Computed values

monoclinic ZrO2 (P2_1/c), Hf–Mg defect pair (Hf_Zr–Mg_Zr), net charge 0 e by DFT-r2SCAN (remark: such values missed their lab check, which had only other elements) → initial-state Zr 3d binding-energy shift from the perfect crystal (one atom 4.2 Å from the defect's centre) -0.21 eV, initial-state Zr 3d binding-energy shift from the perfect crystal (one atom 4.5 Å from the defect's centre) 0.06 eV, initial-state Zr 3d binding-energy shift from the perfect crystal (one atom 4.6 Å from the defect's centre) -0.08 eV
HfZrO4 (Pc), Ga–Sr defect pair (Ga_Hf–Sr_Hf), polar o-phase, (001) planes stacked Hf/Zr/Hf/Zr, q = -3 by DFT-r2SCAN (remark: such values missed their lab check, which had only other elements) → initial-state Zr 3d binding-energy shift from the perfect crystal (one atom 4.8 Å from the defect's centre) -0.64 eV